Calculations on a random atom in amorphous 1:1:2 indium-gallium-zinc oxide (no defects introduced) with r²SCAN ΔSCF (remark: not checked against measurements; a learned potential made the glass) yield an average Zn 2p chemical shift from the mean zinc binding energy in the defect-free film (12 sites) of -0.09 eV, a lowest of 12 site-resolved zinc 2p binding-energy shifts, with the zinc mean in the defect-free film taken as zero of -0.52 eV, a Zn 2p chemical shift with respect to the average Zn 2p binding energy in the defect-free film, highest of 12 sites of 0.40 eV, a Zn 2p ΔBE spread (1σ over 12 sites) of 0.26 eV, a Zn 2p core-level shift (CLS) averaged over the 8 sites with 4 O as bonded neighbours and referenced to the mean Zn binding energy in the defect-free film of -0.18 eV and a Zn 2p core-level shift (CLS) averaged over the 4 sites with 5 O as bonded neighbours and referenced to the mean Zn binding energy in the defect-free film of 0.10 eV.
With a mean-field microkinetic model on RPBE//rev-vdW-DF2 (worse than guessing on published processes), we obtain for Mo-on-Mo(110) thermal ALD with a Mo(C5H5)(allyl)(CO)2 dose ahead of each HCOOH dose (doses: 10 Pa for 2 s then 100 Pa for 10 s, with 5 s purges) (remark: this model missed its lab check; the precursor already loosens a ligand as it lands; the model has no sink for the precursor's carbon, so any that stays limits growth; saturation is unsure, as dense layers rebuild the surface; no growth of Mo, with solid C favoured; that may be false, as this functional puts deposition too far uphill) a net Mo gain per ALD cycle at a substrate temperature of 100 °C of 0.00 atoms/nm², a net Mo gain per ALD cycle at a substrate temperature of 200 °C of 0.00 atoms/nm² and a net Mo gain per ALD cycle at a substrate temperature of 300 °C of 0.00 atoms/nm².
With LDA, we obtain for wurtzite AlN doped with Si (6.25% of cation sites), charge-compensated by cation vacancies (2.08% of cation sites) ((0001) film, +2% biaxial strain, one Al$_{44}$Si$_{3}$N$_{48}$ SQS) (remark: the same calculation in r2SCAN+rVV10 missed its lab check) a high-frequency dielectric constant perpendicular to the c axis of 4.53 and a high-frequency relative permittivity ε$_{∞}$ along c of 4.70.
Calculations on a Ga atom (bonded to 4 O; 3.49 Å from the defect) at interstitial H (charge +1; as a hydroxyl; nearest metals Ga at 2.4 Å, Ga at 2.6 Å, In at 2.7 Å, In at 2.8 Å and In at 2.8 Å) in InGaZnO$_{4}$ (amorphous) with HSE06 on r²SCAN geometries (remark: such values missed their lab check; a learned potential made the glass) yield a gallium-71 quadrupolar coupling C_Q of 19.1 MHz.
Calculations on the solution-phase oxidation by HO$_{2}$⁻ of the Ge–Si linkage in Ge(SiH$_{3}$)(OH)$_{2}$–SiH$_{3}$ (a cluster mimicking SiGe, with water as solvent) (with 4 extra water molecules treated explicitly, 1 mol L⁻¹ etchant, oxidation via a multistep mechanism) with PBE0-D3(BJ)/SMD//B3LYP-D4 (remark: this method missed its lab check; ωB97M-V's barriers for Ge and SiGe are far above those from measured etch rates) yield a ΔG‡(25 °C, largest rise from reactants or any earlier minimum) of 22.6 kJ/mol and a base-10 logarithm of the per-bond Eyring rate in s⁻¹ at 25 °C and an etchant concentration of 1 mol L⁻¹ of 8.8.
Calculations on magnesium aluminum silicide (MgAl$_{2}$Si$_{2}$) [P$\bar{3}$m1] (r2SCAN-optimized geometry) with LAK + Boltzmann transport with a constant mean free path (remark: the same calculation in r2SCAN missed its lab check) yield an initial slope dρ_H/dB of the ordinary Hall resistivity for B ∥ a at 295 K (negative if electron-like) of 15.3 ×10⁻¹⁰ m³/C, an ordinary part of the weak-field Hall coefficient at 295 K for H//c (R$_{H}$ < 0 if electron-like) of -17.8 ×10⁻¹⁰ m³/C and an orientationally averaged weak-field ordinary Hall coefficient at 295 K of 4.27 ×10⁻¹⁰ m³/C.
Calculations on Fe on Zr's site at the I2 stacking fault on (0001) in Zr [P63/mmc] with r²SCAN yield a d$_{NN}$(Fe), site closest to fault plane of 3.114 Å, a distance between Fe and its closest neighboring atom, far from the fault of 3.108 Å and a relaxation volume far from the fault of -11.0 Å^3.
Calculations on the gas-phase reaction Nb(NtBu)(OtBu)3 → Nb(NtBu)(OH)(OtBu)2 + Me2C=CH2 with PBE0-D3(BJ) (remark: not checked against measurements) yield a ΔH_298K for the reaction of 82.7 kJ/mol and an entropy of reaction at 298 K and 1 bar of 202 J/(mol K).
Calculations on wurtzite AlN with Ga on 33.3% of the cation sites (stress-free, one quasi-random Al32Ga16N48 cell, single domain) with LDA (remark: the same calculation in r2SCAN+rVV10 missed its lab check) yield a 33 component of the piezoelectric strain tensor d of 4.4 pm/V, a 31 component of the piezoelectric strain tensor d of -2.0 pm/V, a 15 component of the piezoelectric strain tensor d of -3.5 pm/V and a clamped-film piezoelectric coefficient d33,f along c of 3.27 pm/V.
Calculations on an isolated N⁰–Nb⁰ atom pair (lowest state found, referenced to the free atoms) with scalar-relativistic PBE0 (remark: not checked against measurements) yield an E$_{int}$ at R = 1 Å of 32.32 eV, an E$_{int}$ at R = 1.1 Å of 15.39 eV, an E$_{int}$ at R = 1.2 Å of 5.457 eV, an E$_{int}$ at R = 1.3 Å of -0.346 eV, an E$_{int}$ at R = 1.4 Å of -3.619 eV and an E$_{int}$ at R = 1.5 Å of -5.274 eV.
Calculations on C$_\text{i}$ diffusion in titanium silicide (TiSi$_{2}$) [Fddd] with RPBE on rescaled r²SCAN geometries (remark: not checked against measurements; the barrier for three-dimensional diffusion is at rougher settings) yield an E$_{m}$ (3D diffusion, without ZPE) of 0.95 eV and an activation energy for three-dimensional migration including r2SCAN zero-point energy of 0.94 eV.
With r²SCAN, we obtain for magnesium at the (10$\bar{1}$1)[1$\bar{2}$10] symmetric tilt grain boundary in hcp ruthenium (solute replacing Ru at 1.9 Å from the GB plane, coverage of 1 atom per 0.66 nm²) (remark: this method missed its lab check) a solute segregation energy, referenced to a substitutional site in bulk Ru (negative values favour segregation) of -0.21 eV.
With PBEsol, we obtain for anatase TiO2 with 2 Sc for Ti and 1 O vacancy in 8 formula units (lowest arrangement found, stress-free, space group P1, the ideal anatase cell's axes a ≤ b, single domain at 0 K and fixed strain) (remark: the same calculation in r2SCAN+rVV10 missed its lab check; the anatase cell is probably only metastable; the anatase cell is partly reconstructed) a dielectric constant along b between fields of ±1 MV/cm of 23.3, an electric-field-induced polarisation at 1 MV/cm along the stiffer of +b and −b of 1.95 μC/cm2, an energy-storage density W at E = 1 MV/cm (E ∥ b, stiffer polarity) of 0.98 J/cm³, an induced polarization along b at 1 MV/cm for the field polarity with the larger response of 1.99 μC/cm2 and an energy storage density at 1 MV/cm along b, in the softer direction of 1.00 J/cm³.
With r²SCAN+rVV10//PBE0-D3(BJ), we obtain for the gas-phase reaction cod → cyclo[CCH2CH2CHCHCH2CH2CH] + H (cod: 1,5-cyclooctadiene) (remark: not checked against measurements) a ΔH_298K of reaction of 409.3 kJ/mol.
With r²SCAN+rVV10, we obtain for a freestanding (001)-oriented antipolar Pbca HfO$_{2}$ thin film with a thickness of 6 cation layers (planes indexed in a 10.0 × 5.2 × 5.0 Å lattice, strained by -3% along both in-plane axes, bare surfaces) (remark: not checked against measurements) a tension-positive in-plane stress of the strain-matched bulk in the direction of the 5.06 Å cell edge of -18.52 GPa, a bulk stress σ$_{yy}$ at the same strain (y in-plane and perpendicular to the 5.06 Å cell edge, tension positive) of -14.93 GPa, an absolute off-diagonal in-plane stress σ$_{xy}$ of the equally strained bulk crystal (x ∥ 5.06 Å lattice vector) of 0.00 GPa, an in-plane surface stress τ in the direction of the 5.06 Å cell vector (positive in tension) of 3.86 N/m, a surface stress component perpendicular to the 5.06 Å axis (positive in tension) of 3.77 N/m and a magnitude of the shear component of the surface stress along the 5.06 Å axis of 0.01 N/m.
Calculations on the first transition state in the aqueous oxidation of the Si-Si bond of Si(SiH3)2(OH)-SiH3 (a cluster model of silicon) by H2O2 (1 further explicit water, etchant at 1 mol/L, multistep oxidation; at this point: Si-O forms and 2 H transfers) with ωB97M-V/SMD//B3LYP-D4 yield a WBI of the Si–Si bond to the leaving group of 0.91, an IAO-derived charge of the silicon center of 0.69 e, an IAO charge q(Si) of the leaving atom of 0.32 e and a Si-O WBO (bond being formed) of 0.41.